Cs3 I9 Lu2 in P3̄m1; DFT-PBE; calculated band gap E_g 2.98 eV
Al3 Li2 O5 in P3̄m1; hybrid DFT (HSE06); calculated band gap E_g 0.00 eV
Cr1 Hf2 Re3 in P6₃/mmc; DFT-PBE; calculated band gap E_g 0.00 eV
B1 Bi1 O3 in P6₃22; HSE06+D3; calculated band gap E_g 3.84 eV
Ag2 Gd1 Si2 in I4/mmm; DFT (r2SCAN); calculated band gap E_g 0.00 eV
Be2 Pd1 S3 in P4̄m2; HSEsol; calculated band gap E_g 2.10 eV
Ca1 O7 S2 in P2₁; hybrid DFT (HSE06); calculated band gap E_g 7.71 eV
Bi1 Ir1 S1 Se2 in Pnma; hybrid DFT (HSE06); calculated band gap E_g 0.66 eV
Ag2 Bi1 Se4 Y1 in P3m1; hybrid DFT (HSE06); calculated band gap E_g 1.14 eV
Ge1 Na2 O3 in Cmc2₁; hybrid DFT (HSE06); calculated band gap E_g 4.90 eV
B6 Cr1 Ta1 Ti1 in P6̄m2; DFT (r2SCAN); calculated band gap E_g 0.00 eV
Br1 F3 K2 Pd1 in Amm2; evGW0; calculated band gap E_g 4.62 eV